r2SCAN+U gives orthorhombic La₃Fe₂Cr₂CmO₁₂ [Pmm2] an electron effective mass along the a axis of 25 m0, a me* along b of 25 m0 and an electron mass parallel to the c-axis of 26 m0.